First-principles data

gaseous RhO(C2H4)2(acac), acac: acetylacetonate | ωB97M-V//ωB97X-D3(BJ) (remark: the singlet is spin-contaminated, so the true gap may be twice this) | energy of the singlet relative to the triplet 35.7 kJ/mol
gaseous Ni(CH3N(CH3)NH)(tmeda)Cl, tmeda: tetramethylethylenediamine | ωB97M-V//ωB97X-D3(BJ) (remark: a ground state's spin is unsure) | energy of the singlet relative to the triplet 4.7 kJ/mol
gaseous Ru(CH3)2Cl2 | ωB97M-V//ωB97X-D3(BJ) | energy of the singlet relative to the triplet 11.4 kJ/mol